First-principles data

| Crystal | Symmetry | System | Theory | Result |
|---|---|---|---|---|
| calcium ferrite-type CaAl2O4 | - | +3% equibiaxial strain in (001) | PET-OMat-S (machine-learned potential) | elastic strain energy 18.20 meV per atom; mean biaxial stress (tension positive) 9.413 GPa |
| NbZr2TiN2 | Amm2 | - | DFT (PBEsol) | heat of formation -1.3 eV per atom |